Computed values

optB88-vdW//r²SCAN+rVV10 gives the reaction HfCpCl3 → C5H4Cl3Hf* + H* (by C-H scission; HfCpCl3 = trichloro(cyclopentadienyl)hafnium) at a full inhibitor layer of (dimethylamino)trimethylsilane (bound by SiMe3(NMe2) → SiC5H14N* + ½ H2; 1.9 per nm²) on bare Ru(0001) (1.57 nm² cell) (remark: not checked against measurements; the inhibitors move aside, over an unknown barrier) a reaction energy with the products still adsorbed, referenced to the separated reactants of -1.01 eV.
LDA gives cubic (zinc blende) Al0.67Sc0.33N with 4.17% cation substitution by Ca and 4.17% anion substitution by O (unstressed, disorder represented by a single Al30Sc16Ca2N46O2 quasirandom cell) (remark: not checked against measurements) an energy difference from the wurtzite phase, E − E_wurtzite of 130.3 meV per formula unit.
harmonic transition-state theory on optB88-vdW//rev-vdW-DF2 predicts that the reaction Mo(CH3NCH2)* → Mo* + CH3NCH2* on Mo/N-terminated β-Mo2N(001) (remark: the same calculation in rev-vdW-DF2 missed its lab check on barriers; the barrier may be too low, as DFT didn't follow the whole path) has a log10 of the forward rate constant in s⁻¹ at 200 °C of 7.1, a log10 of the forward rate constant in s⁻¹ at 300 °C of 8.3, a log10 of the forward rate constant in s⁻¹ at 400 °C of 9.1 and a log10 of the backward rate constant in site⁻¹ s⁻¹ at 300 °C and unit coverages of 7.4.
r²SCAN + a Boltzmann size-effect model gives L12 ZrIr3 (space group Pm-3m, No. 221) ((001) single crystal, in-plane transport perpendicular to [100], fully diffuse surface scattering (p = 0)) (remark: not checked against measurements; its bulk resistivity comes from a calculation that missed its lab check) a thin-film resistivity at 295 K and 5 nm thickness of 17.8 μΩ-cm, a thin-film resistivity at 295 K and 10 nm thickness of 13.6 μΩ-cm and a thin-film resistivity at 295 K and 20 nm thickness of 11.4 μΩ-cm.